First-principles data

We ran DFT-r2SCAN on a Ga atom (bonded to 4 O; 2.55 Å from the defect) at interstitial H (charge -1; as H on metal; nearest metals Zn at 1.6 Å, In at 1.8 Å, Ga at 2.5 Å, Zn at 3.0 Å and In at 3.2 Å) in amorphous InGaZnO4 cooled from the melt at 270 K/ps (remark: such values missed their lab check; a learned potential made the glass; usually not the lowest form at this charge) and found that its ⁷¹Ga quadrupole coupling constant (C_Q) is 18.4 MHz and its asymmetry parameter η of the electric field gradient tensor is 0.42.